{"compound": "rubidium cyanate", "space_group": "P4/mmm", "method": "r2SCAN", "D_calc [g/cc]": 2.79, "decomposition energy ΔEd (compound minus competing phases) [meV per atom]": 25, "atomization energy per atom [eV/atom]": 5.05}
{"compound": "tungsten tetrachloride oxide", "space_group": "I4", "method": "HSE06", "computed band gap [eV]": 2.90}
{"compound": "CaGa2Ge2O8", "space_group": "P-1", "method": "r2SCAN", "computed band gap [eV]": 3.30}
{"compound": "Ca2GeN2", "space_group": "P42/mbc", "method": "r2SCAN", "D_calc [g/cc]": 3.85, "decomposition energy ΔEd (compound minus competing phases) [meV per atom]": -41, "atomization energy per atom [eV/atom]": 4.49, "DOS(EF) [per eV per atom]": 0.06}
{"compound": "MgIn₂SnP₄", "space_group": "P4̄2m", "method": "HSE06", "computed band gap [eV]": 1.43}
{"compound": "LiMgPt", "space_group": "F-43m", "method": "r2SCAN", "flat-surface solar absorptance [%]": 39, "−Re(ε)/Im(ε) at a wavelength of 800 nm": 0.24, "reflectivity at 800 nm [%]": 56, "daylight transmittance at a film thickness of 10 nm [%]": 26, "difference in %R between polarizations (λ = 800 nm) [points]": 0, "ωp,mid/ωp,max (principal values)": 1}
{"compound": "Ba₂HgO₃", "space_group": "Immm", "method": "HSE06", "computed direct band gap [eV]": 1.15}
{"compound": "LiIr₂Sn", "space_group": "Fm3̄m", "method": "r2SCAN", "D_calc [g/cc]": 14.46, "DOS(EF) [per eV per atom]": 0.234}
{"compound": "Pb2Sc2O5", "space_group": "Pbam", "method": "r2SCAN", "D_calc [g/cc]": 7.29, "decomposition energy ΔEd (compound minus competing phases) [meV per atom]": 144, "atomization energy per atom [eV/atom]": 5.65}
{"compound": "PbHg₂SeS₂", "space_group": "C2", "method": "HSE06 with spin-orbit coupling", "uniaxial spin fraction at the CB edge (HSE06) [%]": 97, "CB-edge spin splitting Δc from HSE06 [meV]": 102, "HSE06+SOC band gap [eV]": 1.57, "valence-band-edge spin splitting calculated with HSE06 [meV]": 52, "CBM Rashba splitting coefficient calculated with HSE06 [eV Å]": 0.88, "overall single-axis fraction of the CBM spin texture (HSE06) [%]": 77}
{"compound": "argentic oxide", "space_group": "I4₁/a", "method": "r2SCAN", "average lattice thermal conductivity κL at 300 K without isotope scattering (Boltzmann transport equation, r2SCAN) [W/mK]": 3.44, "fractional four-phonon contribution to the inverse lifetime of heat-carrying phonons at 300 K from Boltzmann transport theory at the r2SCAN level [%]": 13}
{"compound": "Ta₅VRu₂", "space_group": "I4/mmm", "method": "r2SCAN+rVV10", "D_calc [g/cc]": 15.02, "atomization energy per atom [eV/atom]": 7.80, "DOS(EF) [per eV per atom]": 0.45}